Computed values

r2SCAN run on Cu2MnS3 (Fdd2, No. 43) finished: lowest of the three principal plasma energies = 3.75 eV, ratio of the second-largest to the largest principal plasma energy = 1, integrated solar absorptance A_sol of an optically flat surface = 52 %, light transmittance τv of a layer of thickness 10 nm under daylight illumination = 74 %, plasmonic quality factor −ε1/ε2 at 633 nm = 0.00, reflectivity R(λ = 633 nm) = 7 %
r2SCAN run on Li4ReO5 (I4/m, No. 87) finished: lowest of the three principal plasma energies = 0.17 eV, ratio of the second-largest to the largest principal plasma energy = 0.05, integrated solar absorptance A_sol of an optically flat surface = 73 %, light transmittance τv of a layer of thickness 10 nm under daylight illumination = 94 %, plasmonic quality factor −ε1/ε2 at 633 nm = 0.00, reflectivity R(λ = 633 nm) = 13 %
r2SCAN run on perovskite SrRhO3 (Pnma, No. 62) finished: lowest of the three principal plasma energies = 1.74 eV, ratio of the second-largest to the largest principal plasma energy = 0.86, integrated solar absorptance A_sol of an optically flat surface = 59 %, light transmittance τv of a layer of thickness 10 nm under daylight illumination = 42 %, plasmonic quality factor −ε1/ε2 at 633 nm = 0.00, reflectivity R(λ = 633 nm) = 46 %
r2SCAN run on Y2Mn5Co12 (R3m, No. 160), wavelength: 633, thickness: 10 finished: lowest of the three principal plasma energies = 3.02 eV, ratio of the second-largest to the largest principal plasma energy = 1, reflectivity R(λ = 633 nm) = 57 %, plasmonic quality factor −ε1/ε2 at 633 nm = 0.03, L* = 80, red–green coordinate a* = 1